Relaxed structures from a DFT study of one Ar atom on free-standing graphene with a divacancy

They can include metastable forms, forms that only their symmetry keeps from distorting, and reference structures, such as a clean host or a free molecule. Many lattices were held, and may come from another functional. Learned potentials proposed many of the starting structures, and made any amorphous part.

A sheet (1 Ar and 70 C atoms), relaxed in r2SCAN+rVV10:
71
Lattice="14.7365 0 0 -7.3683 12.7622 0 0 0 14" pbc="T T F"
C 1.77 0.018 5.437
C 4.294 0.302 5.443
C 6.749 0.349 5.444
C 9.194 0.387 5.444
C 11.638 0.452 5.441
C -0.871 1.543 5.438
C 1.69 1.475 5.437
C 4.236 1.711 5.441
C 6.704 1.773 5.444
C 9.14 1.802 5.445
C 11.539 1.846 5.443
C 0.431 2.202 5.437
C 2.954 2.322 5.439
C 5.465 2.465 5.442
C 7.918 2.503 5.444
C 10.346 2.535 5.445
C 12.796 2.458 5.441
C 0.532 3.72 5.439
C 2.999 3.787 5.438
C -1.887 3.87 5.443
C 5.476 3.889 5.441
C 7.928 3.931 5.444
C 10.378 3.946 5.445
C -0.637 4.525 5.441
C 1.778 4.492 5.438
C 4.239 4.57 5.439
C 6.707 4.636 5.442
C 11.631 4.607 5.444
C 9.159 4.654 5.444
C -3.074 6.02 5.444
C -0.599 5.966 5.442
C 1.837 5.957 5.439
C 4.291 6.031 5.439
C 6.738 6.075 5.441
C 9.185 6.071 5.444
C -1.818 6.693 5.444
C 0.628 6.688 5.441
C 3.076 6.733 5.439
C 10.441 6.743 5.445
C 5.53 6.806 5.439
C 7.966 6.797 5.442
C -1.792 8.11 5.445
C 0.66 8.127 5.442
C -4.264 8.156 5.444
C 3.128 8.193 5.439
C 8.004 8.239 5.441
C 5.589 8.272 5.438
C -3.011 8.817 5.445
C -0.561 8.832 5.444
C 1.89 8.874 5.441
C 9.254 8.893 5.443
C 4.367 8.977 5.438
C 6.834 9.044 5.439
C -2.979 10.228 5.445
C -5.429 10.305 5.441
C -0.551 10.26 5.445
C 1.902 10.298 5.442
C 4.413 10.442 5.439
C 6.936 10.561 5.437
C -4.172 10.917 5.443
C -1.773 10.961 5.445
C 0.663 10.991 5.444
C 3.131 11.052 5.441
C 8.237 11.221 5.437
C 5.677 11.288 5.437
C -4.271 12.311 5.441
C -1.827 12.377 5.444
C 0.618 12.414 5.444
C 3.073 12.461 5.443
C 5.597 12.745 5.438
Ar -7.35 12.75 8.563

A sheet (1 Ar and 70 C atoms), relaxed in r2SCAN+rVV10:
71
Lattice="14.7365 0 0 -7.3683 12.7622 0 0 0 14" pbc="T T F"
Ar -7.327 12.736 5.44
C 6.749 0.348 8.55
C 9.194 0.386 8.55
C 9.14 1.801 8.549
C 7.918 2.503 8.549
C 10.346 2.534 8.549
C 10.378 3.946 8.549
C 11.631 4.606 8.55
C 9.159 4.653 8.549
C -3.073 6.019 8.549
C 10.441 6.743 8.55
C -1.792 8.109 8.55
C -3.01 8.816 8.55
C -0.55 10.259 8.55
C -1.772 10.961 8.55
C 0.618 12.414 8.549
C 1.77 0.018 8.56
C 4.294 0.301 8.553
C 11.638 0.451 8.553
C -0.87 1.542 8.558
C 1.69 1.475 8.56
C 4.236 1.711 8.555
C 6.704 1.772 8.55
C 11.539 1.846 8.551
C 0.432 2.201 8.559
C 2.954 2.321 8.558
C 5.466 2.465 8.553
C 12.796 2.457 8.553
C 0.533 3.719 8.557
C 3 3.786 8.557
C -1.886 3.87 8.552
C 5.477 3.889 8.554
C 7.928 3.931 8.55
C -0.637 4.524 8.554
C 1.779 4.491 8.557
C 4.239 4.57 8.556
C 6.707 4.636 8.553
C -0.599 5.966 8.552
C 1.838 5.957 8.556
C 4.292 6.03 8.557
C 6.739 6.075 8.554
C 9.185 6.07 8.551
C -1.818 6.692 8.55
C 0.629 6.688 8.554
C 3.076 6.732 8.557
C 5.53 6.806 8.556
C 7.966 6.796 8.553
C 0.66 8.127 8.552
C -4.263 8.156 8.551
C 3.128 8.192 8.556
C 8.005 8.238 8.555
C 5.589 8.271 8.557
C -0.56 8.832 8.55
C 1.891 8.874 8.553
C 9.254 8.892 8.554
C 4.368 8.976 8.557
C 6.835 9.043 8.558
C -2.979 10.228 8.55
C -5.429 10.305 8.556
C 1.902 10.298 8.552
C 4.413 10.441 8.557
C 6.936 10.561 8.56
C -4.171 10.916 8.553
C 0.664 10.99 8.55
C 3.132 11.051 8.554
C 8.238 11.22 8.56
C 5.677 11.287 8.559
C -4.27 12.311 8.556
C -1.827 12.376 8.551
C 3.074 12.461 8.552
C 5.598 12.744 8.558
